Simulation summary

Task: estimate the r2SCAN+rVV10 result for a capacitor at V = 0 (film: wurtzite Al0.67Sc0.33N (0001), both electrodes: TiN (111) with Ti termination) (8 cation planes thick, ordered alloy with zigzag chains of the rarer cation, rock-salt TiN strained to fit the film, abrupt single-domain model, with 2/3 N added for each outermost cation at its top interface, polarized away from the top interface, at the interface that the polarization points toward) (remark: not checked against measurements; the electrode is strained by up to 5.6%; an electrode reconstructed).
Answer: Sc(film)–Ti(electrode) contacts per unit interface area 25.3 per nm², closest Sc(film)···Ti(electrode) contact 2.78 Å, average Sc(film)–Ti(electrode) contact distance 3.68 Å, Al(film)–Ti(electrode) contacts per unit interface area 21.7 per nm², closest Al(film)···Ti(electrode) contact 2.97 Å and average Al(film)–Ti(electrode) contact distance 3.00 Å

Task: estimate the r2SCAN+rVV10 result for a shorted capacitor of wurtzite Al0.67Sc0.33N (0001) on Ti-ended TiN(111) and under Ru(0001) (8 cation planes thick, ordered alloy with zigzag chains of the rarer cation, rock-salt TiN and hcp Ru strained to fit the film, abrupt single-domain model, polarized toward the top interface, at the interface that the polarization points away from) (remark: not checked against measurements; the bottom electrode is strained by up to 5.6%).
Answer: Sc(film)–Ti(electrode) contacts per unit interface area 14.5 per nm², closest Sc(film)···Ti(electrode) contact 2.69 Å and average Sc(film)–Ti(electrode) contact distance 3.18 Å